Simulation summary

According to r2SCAN+U, Fr3Ce(PO4)2 (space group P-3m1) has an other spins edge below the valence band top of 2.27 eV and an other spins edge above the conduction band bottom of 0.56 eV.

According to r2SCAN+rVV10, RbEuBr3 (space group I4/mcm) has an other spins edge below the valence band top of 3.80 eV and an other spins edge above the conduction band bottom of 0.10 eV.

At the r2SCAN+U level, SrNiCoF6 (space group P-31c) shows an other spins edge below the valence band top of 0.73 eV and an other spins edge above the conduction band bottom of 0.47 eV.

According to r2SCAN+rVV10, C8H11ClCoN3O5P (space group C2/m) has an other spins edge below the valence band top of 0.27 eV and an other spins edge above the conduction band bottom of 0.39 eV.

At the r2SCAN+U level, CaLa2CoO6 (space group P21/c) shows an other spins edge below the valence band top of 0.21 eV and an other spins edge above the conduction band bottom of 0.00 eV.

According to r2SCAN+rVV10, Li3AmBr6 (space group C2) has an other spins edge below the valence band top of 0.98 eV and an other spins edge above the conduction band bottom of 2.64 eV.

According to r2SCAN+rVV10, Rb3ThNp3Se8 (space group C2/m) has an other spins edge below the valence band top of 1.60 eV and an other spins edge above the conduction band bottom of 0.30 eV.

At the r2SCAN+U level, Cu3ZnV4O14 (space group P1) shows an other spins edge below the valence band top of 0.09 eV and an other spins edge above the conduction band bottom of 0.05 eV.

According to r2SCAN+rVV10, C4H13N3NiO6V2 (space group P-1) has an other spins edge below the valence band top of 0.52 eV and an other spins edge above the conduction band bottom of 0.02 eV.

According to r2SCAN+U, Na2CoFeF8 (space group Cmmm) has an other spins edge below the valence band top of 0.56 eV and an other spins edge above the conduction band bottom of 1.32 eV.

According to r2SCAN+U, NaNpSnBr6 (space group P-31c) has an other spins edge below the valence band top of 0.58 eV and an other spins edge above the conduction band bottom of 0.28 eV.

At the r2SCAN+U level, K4CaPu3O12 (space group Im-3m) shows an other spins edge below the valence band top of 0.89 eV and an other spins edge above the conduction band bottom of 1.02 eV.